compound & space group & case & functional & remark & result \\
\hline
YbPd2 & Fd-3m & - & DFT-PBEsol & doubtful: two programs disagree under PBEsol & volume 18 Å³ per atom \\
monoclinic CoCu & C2, no. 5 & - & EAM (force field) & - & Hill-averaged shear modulus G$_{H}$ 61.54 GPa; E$_{VRH}$ 161.4 GPa; Hill-averaged Poisson ratio 0.311; polycrystalline P-wave velocity 5.025 km s⁻¹; shear sound speed (polycrystalline) 2.631 km s⁻¹; elastic Debye temperature θ$_{D}$ 388.9 K \\
trigonal S$_{5}$TaTe$_{3}$W$_{3}$ & P3m1, no. 156 & - & SCAN+rVV10 & - & electronic density of states near the Fermi level (within about 0.4 eV) 0.214 states/eV per atom \\
monoclinic AlMg$_{2}$ & C2/c, no. 15 & - & revTPSS & - & formation energy 0.0 eV atom⁻¹ \\
CsLi2Br3 & P-4m2 & - & DFT-PBEsol & - & min. optical phonon freq. at Γ (imag. as negative) 49.31 cm-1; mean electronic dielectric constant ε$_{∞}$ 3.004; long-wavelength refractive index n$_{∞}$ averaged over polarisation directions 1.733; signed birefringence (n$_{ε}$ − n$_{ω}$) -0.003 \\
rhombohedral Li$_{2}$NaRh$_{3}$S$_{6}$ & R$\bar{3}$, no. 148 & - & DFT-PBEsol & - & calculated direct gap E$_{g}$,dir 0.960 eV \\
tetragonal Ag$_{5}$Ti$_{2}$ & I4/mmm, no. 139 & - & DFT-PBEsol & - & electronic density of states near the Fermi level (within about 0.2 eV) 0.448 states/eV per atom \\
TaMoCo10 & R-3 & - & DFT-PBEsol & - & electronic density of states near the Fermi level (within about 0.4 eV) 1.285 states/eV per atom; spin polarization near E$_{F}$ -29.66 %; largest local magnetic moment (spin contribution) 1.059 μB \\
trigonal Al$_{3}$Co$_{4}$Nb$_{2}$ & P$\bar{3}$m1, no. 164 & - & r2SCAN+rVV10 & - & electronic density of states near the Fermi level (within about 0.2 eV) 0.429 states/eV per atom; spin polarization near E$_{F}$ 27.42 %; largest local magnetic moment (spin contribution) 1.466 μB \\
orthorhombic FeIn$_{2}$ & Fddd, no. 70 & - & PET-OMat-S (machine-learned potential) & not the ground state; doubtful: it relaxed to a cell whose proportions differ from the given one's by over 8% & volume 20 Å³ per atom \\
PbSn4HgSe6 & P2/m & +2% biaxial strain in the (010) plane & WC & - & electronic density of states near the Fermi level (within about 0.4 eV) 0.189 states/eV per atom \\
orthorhombic Al$_{5}$NiTaW & Pmm2, no. 25 & - & DFT-r2SCAN & - & formation energy -0.3 eV atom⁻¹ \\
tetragonal CrN$_{2}$TiW$_{2}$ & P4mm, no. 99 & - & DFT-r2SCAN & - & lattice parameter a 2.981 Å; lattice parameter c 7.522 Å; theoretical density 12.31 g/cm^3; mean NN distance 2.087 Å \\
cubic Ir$_{4}$MgY & F$\bar{4}$3m, no. 216 & - & DFT-PBEsol & - & lattice parameter a 7.401 Å; theoretical density 14.46 g/cm^3; mean NN distance 2.763 Å \\
Ba2AlGaSn2H2 & P3m1 & +1.5% uniaxial strain along [0001] & DFT-r2SCAN & - & volume 25 Å³ per atom \\
tetragonal CoHf$_{4}$P & P4/mcc, no. 124 & - & WC & - & electronic density of states near the Fermi level (within about 0.4 eV) 0.892 states/eV per atom \\